Calculated properties

monoclinic zirconium oxide, F replacing O neighboring Ca replacing Zr (F_O–Ca_Zr), charge 0, spin 1/2, on the O site with 3 Zr at a mean 2.09 Å, about C1 symmetry, nucleus: Zr with 7 O at 2.04 to 2.35 Å, 2.06 Å from the atom with the most spin | HSE06 (remark: this charge is never the stable one) | ⁹¹Zr quadrupole coupling constant C_Q: 25.3 MHz | quadrupole asymmetry parameter: 0.38 | ∫(ρ↑ − ρ↓) dV over the atom's Voronoi cell: -0.018 electrons | PAW-sphere s spin population of the atom: -0.003 electrons | site-projected net spin of p character (PAW sphere): -0.001 electrons | integrated d spin density inside the atomic PAW sphere: -0.013 electrons